crystal, space group, case, functional, result
FeNbF6, Fm-3m, "neutral missing niobium atom (v(Nb)), vs. pure elements, 32 atoms/cell", DFT (PBEsol), formation energy E_f 5.5 eV
Ta5Rh4Pt, P4/mmm, "(101)-oriented surface, film thickness 11.2 Å", HISS, calculated bandgap 0.0 eV